Computed values

We ran MS-PBEl on carbon replacing nitrogen (C_N) in Sc2AlN (P6_3/mmc) (C doping level: 25%) and found that its density of states N(E) averaged over approximately EF ± 0.4 eV is 0.463 states/eV per atom. When a KNa2P(010) slab (Pmmn) (d_slab = 12.8 Å) is calculated with r2SCAN+D3(BJ), the calculated electronic band gap is 0.78 eV. We ran HSE06 on the (100) surface of CdAs2 (Pna21) (10.3 Å film) and found that its electron affinity is 3.25 eV. We ran N12 on a neutral nitrogen vacancy defect (Vac_N) in HfZr2N (Cmc2_1) (supercell size: 32 atoms) and found that its density of states N(E) averaged over approximately EF ± 0.4 eV is 0.737 states/eV per atom.